DFT results

Q: What does PBE0 give for GeSc2Te4 (Cmme)?
A: The theoretical band gap is 1.11 eV.

Task: estimate the HSE06@PBE result for Na2LaLuS4 (C2/m).
Answer: theoretical band gap 3.40 eV